* bare W(110), Cl atom (bonded to 3 W of the surface) of the adsorbed product of the step MoCl5 → MoCl4* + Cl*, coverage 0.88 per nm²: r²SCAN+rVV10 (remark: the product may have lower forms) d_min(Cl_ads–W_surf) 2.48 Å, distance from Cl to the farthest surface W atom bonded to it 2.60 Å, perpendicular height above the outermost heavy atom of the adsorbate-free substrate 1.9 Å